First-principles data

At the DFT (LDA) level, the (110) surface of ZrPd2In (space group Fm-3m) (6.9 Å film) (remark: doubtful: it includes the strain energy of another functional's geometry) shows a surface formation energy of 1.74 J/m^2. At the HSE12s level, the (0 0 1) facet of NaCuF3 (space group Pnma, #62) (film thickness 5.4 Å) (remark: doubtful: it includes the strain energy of another functional's geometry) shows a surface formation energy of 0.31 J/m^2.